{"compound": "AgNi2Sn", "space_group": "Fm-3m", "method": "revPBE", "average volume per atom [Å³/atom]": 15.3}
{"compound": "AsBr4Cu", "space_group": "C2/m", "system": "at 0.5 GPa", "method": "PBE+D3(BJ)", "longest Br–neighbour distance in the first coordination sphere [Å]": 2.795, "change in cell volume [%]": -2.648}
{"compound": "KFeSe2", "space_group": "C2/c", "method": "r²SCAN+rVV10", "largest single-site spin moment (m_max) [μB]": 3.333, "experimental value": "ordered moment 3 μB (for Fe, moment perpendicular to chain)"}
{"compound": "TiSnS4", "space_group": "P2/m", "method": "r²SCAN+rVV10", "average volume per atom [Å³/atom]": 21.4}
{"compound": "Cl6Cs2NaY", "space_group": "Fm-3m", "method": "HSE06@PBE", "calculated direct gap E_g,dir [eV]": 6.694}
{"compound": "AlCCrTa", "space_group": "P6_3mc", "method": "MACE-MPA-0 (machine-learned potential)", "B_0 [GPa]": 194}
{"compound": "AsGa2P3Sb2", "space_group": "Pm", "method": "DFT (PBE)", "lowest Γ-point phonon frequency excluding acoustic modes (imaginary reported as negative) [cm⁻¹]": 46.24}
{"compound": "Co4Li3NbO8", "space_group": "C2/m", "method": "r2SCAN meta-GGA", "magnetic moment per atom [μB per atom]": 0.00}
{"compound": "O2V", "space_group": "I4_1/amd", "method": "DFT (PBE)", "magnetic moment per atom [μB per atom]": 0.33}
{"compound": "BiSbSe3", "system": "two-dimensional (2D) nanosheet", "method": "DFT (PBEsol)", "ionisation energy [eV]": 5.67}
{"compound": "Hf2O8SiSn", "space_group": "I-4m2", "system": "-1.5% biaxial strain in the (110) plane", "method": "LAK", "remark": "doubtful", "hole effective mass (harmonic mean over directions) [mₑ]": 3.864}
{"compound": "HfNbO8Ti2", "space_group": "Cmm2", "system": "at 2.5 GPa", "method": "r2SCAN meta-GGA", "largest single-site spin moment (m_max) [μB]": 0.394}